DFT results

Bi1 Lu2 O6 Sc1 (R3, rhombohedral) by DFT (PBEsol) => E_f -2.97 eV atom⁻¹
MoTiSiGe3 (C2) by PET-OMAD-S (machine-learned potential) => E_f -0.42 eV atom⁻¹
Mo2 Pt1 Rh1 (Cmmm, orthorhombic) by MS-PBEl => E_f -0.29 eV atom⁻¹
Mn5 S2 Te3 (R3m, rhombohedral) by DFT (PBEsol) (remark: not the ground state) => E_f -0.02 eV atom⁻¹
C4 Ca1 Cd1 N4 S4 (C2, monoclinic) by vdW-DF-cx (remark: doubtful: it includes the strain energy of another functional's geometry) => E_f -0.18 eV atom⁻¹
Mo1 Pd2 (R-3m, rhombohedral) by RPA@r²SCAN => E_f -0.01 eV atom⁻¹
Ca1 Mg3 O4 (Cmmm, orthorhombic) by r2SCAN meta-GGA => E_f -2.94 eV atom⁻¹
Ag1 Co2 Nb1 Ni2 (Imm2, orthorhombic) by HSE06 hybrid DFT (remark: doubtful) => E_f -0.01 eV atom⁻¹
Ti6WO12 (R-3) by MS1 => E_f -2.84 eV atom⁻¹
Mo4 S5 Se3 (Pm, monoclinic) by rVV10 => E_f -0.71 eV atom⁻¹
Sc5 Ti1 W2 Zn4 (I4mm, tetragonal) by HSE06 hybrid DFT => E_f -0.08 eV atom⁻¹
S1 Sb2 Se1 Te1 (P2/m, monoclinic) by DFT-LDA => E_f -0.24 eV atom⁻¹